First-principles data

[SevenNet-l3i5 (machine-learned potential)] GeCSe4 [C2]: lowest Γ-point phonon frequency excluding acoustic modes (imaginary reported as negative) = -92.99 1/cm
[r²SCAN] wurtzite BP [P63mc], at 2.5 GPa: lowest Γ-point phonon frequency excluding acoustic modes (imaginary reported as negative) = 223.5 1/cm, direction-averaged optical dielectric constant = 8.673; vs experiment: BP (zinc-blende, F-43m) at ambient pressure: electronic permittivity 8.2
[GGA-PBE] ScYN₂ [P4/mmm]: lowest Γ-point phonon frequency excluding acoustic modes (imaginary reported as negative) = -145.7 1/cm
[MACE-MPA-0 (machine-learned potential)] Ba₂BiSbO₆ [R3̄]: lowest Γ-point phonon frequency excluding acoustic modes (imaginary reported as negative) = 43.97 1/cm
[GGA-PBEsol] GeSi3 [P2/m], -1.6% biaxial strain in the (100) plane: lowest Γ-point phonon frequency excluding acoustic modes (imaginary reported as negative) = 74.64 1/cm
[GGA-PBEsol] ordered Ge₀.₅Si₀.₅O₂ [Cmmm], -2.4% [100] uniaxial strain: lowest Γ-point phonon frequency excluding acoustic modes (imaginary reported as negative) = 169.6 1/cm, direction-averaged optical dielectric constant = 3.912
[GGA-PBE] GaAl₂As₃ [I4̄m2], under biaxial strain of -2% in the (001) plane: lowest Γ-point phonon frequency excluding acoustic modes (imaginary reported as negative) = 77.44 1/cm
[GGA-PBEsol] NbMo₂ [P3̄m1]: lowest Γ-point phonon frequency excluding acoustic modes (imaginary reported as negative) = 203.9 1/cm
[GGA-PBE] Ta₂O₅ [Cmmm]: lowest Γ-point phonon frequency excluding acoustic modes (imaginary reported as negative) = -36.73 1/cm
[vdW-DF-cx] ordered W₀.₅Mo₀.₅ [Cmme], P = 6 GPa: lowest Γ-point phonon frequency excluding acoustic modes (imaginary reported as negative) = 107.8 1/cm
[GGA-PBEsol] Mg3CdO4 [Pm-3m], at 6 GPa: lowest Γ-point phonon frequency excluding acoustic modes (imaginary reported as negative) = 137.4 1/cm, direction-averaged optical dielectric constant = 3.877, mean long-wavelength refractive index = 1.969, birefringence n∥ − n⊥ relative to the optic axis = 0.000
[MACE-MPA-0 (machine-learned potential)] TiIrO₄ [Cmmm], -1% [001] uniaxial strain: lowest Γ-point phonon frequency excluding acoustic modes (imaginary reported as negative) = -165.3 1/cm
[GGA-PBE] perovskite-type RbTaO₃: lowest Γ-point phonon frequency excluding acoustic modes (imaginary reported as negative) = -145.8 1/cm, direction-averaged optical dielectric constant = 5.754, mean long-wavelength refractive index = 2.399, birefringence n∥ − n⊥ relative to the optic axis = 0.000
[SevenNet-0 (machine-learned potential)] rocksalt NaBr [Fm3̄m], +2% [001] uniaxial strain: lowest Γ-point phonon frequency excluding acoustic modes (imaginary reported as negative) = 97.43 1/cm
[GGA-PBEsol] InB2N3 [Cmc21], +1.5% biaxial strain in the (100) plane, other dimensions held: lowest Γ-point phonon frequency excluding acoustic modes (imaginary reported as negative) = 88.59 1/cm
[GGA-PBEsol] Sc2InN3 [P4/mmm], +1.5% uniaxial strain along [001]: lowest Γ-point phonon frequency excluding acoustic modes (imaginary reported as negative) = 90.23 1/cm